Simulation summary

| compound | symmetry | system | functional | remark | result | expt. |
|---|---|---|---|---|---|---|
| Ge/Si on Si0.78125Ge0.21875(001) | - | - | HSE06 + spin-orbit coupling | - | electron barrier from the first layer into the second -0.531 eV; hole barrier from the first layer into the second 0.941 eV; computed first layer's gap 0.570 eV; computed second layer's gap 0.979 eV | the interface of Si with Ge: conduction band offset = 0.23 eV (in size, 298 K, n-Ge on p-Si heterojunction, capacitance-voltage), valence band offset = 0.74 eV (Ge's edge is the higher, (100) face, pseudomorphic, strained Ge on Si substrate; derived using calculated deformation potentials, core-level photoemission) |
| cubic CaO(100)/chalcopyrite CaGeN2(001) heterostructure | - | - | r²SCAN+rVV10 with HSE06 band edges | - | valence offset (film less substrate) -1.29 eV; conduction offset (film less substrate) 0.0167 eV | - |
| Ta(110) on a Ca-terminated orthorhombic perovskite-type CaZrO3(010) substrate | - | - | r²SCAN+rVV10 | this method failed a lab check: a work of adhesion's change between two substrates | work of separation 1.66 J/m²; work of adhesion (at most twice the metal's surface energy) 1.66 J/m²; contact angle 115 degrees | - |
| AuGa2/CdSe(000-1) Schottky junction | - | - | r²SCAN with HSE06 band edges | this method failed a lab check: a barrier's change between two contacts on one III–V crystal; this method failed a lab check: a barrier's change between two nitrides or other such compounds on Si or Ge | electron barrier -0.314 eV; hole barrier 1.73 eV | - |
| P2/c NiWO4(010) on I-42d SiO2(101) | - | - | r²SCAN+rVV10 | - | shortest distance across 1.66 Å | - |
| Ca4Hf3GeO12 | P-1 | - | DFT-r2SCAN | - | bulk modulus 176 GPa | - |
| orthorhombic NiSi(001) covered by hexagonal Mg(0001) | - | - | r²SCAN+rVV10 | - | work of separation 2.36 J/m²; shortest distance across 2.61 Å; contact potential -0.744 eV | - |
| PdInSn | Fmmm | (110) facet | DFT-r2SCAN | - | work function 4.18 eV | - |